First-principles data

| Formula | Symmetry | System | Theory | Remark | Result |
|---|---|---|---|---|---|
| 4H-SiC | - | Si_C-As_Si complex, 4H polytype, charge 0, spin 1/2, on the hexagonal site of C and the quasi-cubic site of Si, about Cs symmetry, nucleus: C with 3 Si at 1.87 to 1.88 Å and 1 As at 1.97 Å, 1.97 Å from the atom with the most spin, mean of 2 alike | DD-PBE0 on HSE06 geometries | this charge is never the stable one | carbon-13 contact hyperfine coupling 69.6 MHz; ¹³C anisotropic hyperfine parameter b (A∥ = a + 2b) 9.16 MHz; spin density integrated over the atom's Voronoi cell 0.109 electrons |
| fluorinated monoclinic HfO₂(1̄11) surface (18.3 F/nm²) | - | N atom (bonded to 3 C, and to Hf of the surface) of intact adsorbed NMe3, surface concentration Γ = 0.76 nm⁻² | HSE06 ΔSCF on r2SCAN+rVV10 geometries | its lab check passed, but had no case like this; the surface is metastable, as it has a lower form; a bond of the surface opens | N 1s core ionization energy (relative to the vacuum level of the surface with no adsorbate, calibrated using one experimental peak) 406.80 eV |
| O vacancy in the vicinity of the a-Al₂O₃/a-HfO₂ interface | - | at a depth of 0.9 Å in amorphous Al₂O₃ from interface 1, with 2 Al and 1 Hf nearest neighbors, EF = E_VBM of a-HfO₂, relative to molecular O₂ | hybrid DFT (HSE06) | one site in one model; a lower structure may be missing; not checked against measurements | E_f (q = +2) -0.70 eV |
| RuTi | Pm3̄m | vacancy-mediated indium diffusion, on the Ti sublattice, in a pair with one Ti vacancy | optB86b-vdW on r2SCAN geometries | the same calculation in r2SCAN missed its lab check; an upper bound | activation energy of diffusion at a fixed vacancy concentration 2.68 eV |